Computed values

Calculations on P_{Si} (site 2 of 4) in monoclinic SnSi4 in C2/c (substitution level 1/24) with optPBE-vdW (remark: doubtful) yield a substitution energy of 0.1 eV.
With r2SCAN, we obtain for monoclinic Ba3RuPd4Au4 in P2 a crystallographic density D_x of 11.16 g cm⁻³, an average nearest-neighbor distance ⟨d_NN⟩ of 2.887 Å, a lattice parameter a of 9.714 Å, a lattice constant b of 5.687 Å, a unit-cell edge length c of 9.876 Å and a β (conventional cell) of 109.7 degrees.
With PBEsol, we obtain for the (110) surface of tetragonal Hf3Au5 in P4/mmm (4.9-Å-thick slab) a D(E) averaged from about 0.2 eV below to about 0.2 eV above E_F of 0.784 states/eV per atom.
Calculations on monoclinic La2Mo2C3 in C2/m with r2SCAN yield a cell volume per atom of 17 Å^3/atom.
Calculations on a (100) slab of Ti2Pt2In (thickness: approx. 7 Å, indexing: ordered cell, substitution: Cu for outermost Pt) with PBEsol yield an average nearest-neighbor distance ⟨d_NN⟩ of 2.573 Å, a distance between the outermost atomic planes of 5.504 Å and a distance from a substituent to the closest unsubstituted atom of the slab of 2.596 Å.
Calculations on neutral C_{i} in hexagonal AuCu2 in P6_3/mmc (supercell of 36 atoms, under copper-rich conditions) with PBEsol yield a formation energy E_f of 3.2 eV.
With r2SCAN+rVV10, we obtain for a sheet of RhTeBr in P21/m (1 layer) (remark: doubtful: it includes the strain energy of another functional's geometry) a formation energy of -0.5 eV per atom.
Calculations on the (110) surface of tetragonal Rh3Pt in P4/mmm (5.7-Å-thick slab) with r2SCAN yield a surface energy σ of 2.4 J/m2.
With MACE-MPA-0 (machine-learned potential), we obtain for monoclinic ZnInGaSnN4 in Pm a shear modulus (VRH average) of 59.17 GPa, a Young's modulus (Voigt–Reuss–Hill average) of 153.4 GPa, an ω_max(Γ) of the simulation cell of 635.0 cm^-1, an E_mix (ref. ZnGa2SnN4 and ZnIn2SnN4, both Pmm2) of 3.877 meV/atom, a ν_H of 0.297 and a polycrystalline P-wave velocity of 5.680 km s⁻¹.
Calculations on neutral V_{Sb} in tetragonal InB4PSb4 in I-4 (pure-element reservoirs, 30-atom supercell) with r2SCAN yield a formation energy E_f of 1.6 eV.
With r2SCAN+SOC, we obtain for neutral V_{Ir} (next to 12 Ir) in cubic ZrIr7 in Fm-3m (supercell of 32 atoms, under iridium-rich conditions) (remark: doubtful) a formation energy E_f of 2.5 eV.
Calculations on a (001) film of MgZrSn (about 8 Å thick (on the ordered crystal's own axes), with Pb for the outermost Sn) with PBEsol yield a calculated energy band gap of 0.0 eV.
Calculations on the (11-20) surface of Sc4GaAlN2 in P-6m2 (6.4 Å film) with LDA (remark: doubtful: it includes the strain energy of another functional's geometry) yield a surface energy σ of 1.7 J/m2.
With HSE06, we obtain for the (110) surface of cubic AcOH in F-43m (8.3-Å-thick slab) a slab thickness between the outermost nuclei of 6.748 Å and a shortest nearest-neighbor distance of 2.377 Å.
With r2SCAN, we obtain for the (100) surface of orthorhombic Rh3Ga in Pmmn (6.6-Å-thick slab) an average nearest-neighbor distance ⟨d_NN⟩ of 2.635 Å, a slab thickness between the outermost nuclei of 4.492 Å and a shortest nearest-neighbor distance of 2.621 Å.
Calculations on TiRu3P2 in Pmc21 with PBEsol yield a cell volume per atom of 13 Å^3/atom.
With PBEsol, we obtain for Fe6SiSnGe in P-6 a cell volume per atom of 13 Å^3/atom.
Calculations on trigonal In3Al3NP5 in P3m1 with PBEsol yield a formation energy of -0.3 eV per atom.
Calculations on the (101) surface of tetragonal Sr4IrAu in P4/mmm (8.5-Å-thick slab) with PET-OMat-S (machine-learned potential) yield a surface energy σ of 0.3 J/m2.
With r2SCAN, we obtain for the (11-20) surface of rhombohedral Ba2AuSi in R3m (4.4-Å-thick slab) (remark: doubtful) a D(E) averaged from about 0.2 eV below to about 0.2 eV above E_F of 0.631 states/eV per atom.
With r2SCAN, we obtain for neutral C_{i} in trigonal Ta2V2CN3 in P3m1 (pure-element reservoirs, 32-atom supercell) a formation energy E_f of 1.2 eV.
With PBEsol, we obtain for the (100) surface of tetragonal FeCo5Zn2 in I4/mmm (5.9-Å-thick slab) an average nearest-neighbor distance ⟨d_NN⟩ of 2.369 Å, a slab thickness between the outermost nuclei of 4.314 Å and a shortest nearest-neighbor distance of 2.321 Å.
Calculations on rhombohedral Ba2SrAg in R3m with HSE06 yield a D(E) averaged from about 0.2 eV below to about 0.2 eV above E_F of 1.073 states/eV per atom and a mean magnitude of the group velocity on the Fermi surface of 2.619 10⁵ m/s.
With PBEsol, we obtain for the (010) surface of orthorhombic Ag2In in Pnma (6.3-Å-thick slab) (remark: doubtful) a D(E) averaged from about 0.2 eV below to about 0.2 eV above E_F of 0.391 states/eV per atom.